formula; space group; case; functional; remark; M_tot per cell [Bohr magnetons]; highest spin moment of any atom [Bohr magnetons]
MgCd6Se3Te4; R3m; substitutional In on the Cd site (site 5 of 6), sublattice concentration 1/18; BEEF-vdW; doubtful: the moment doesn't fit the electron count, so bands are partly filled on this k-mesh; 0.556; 0.118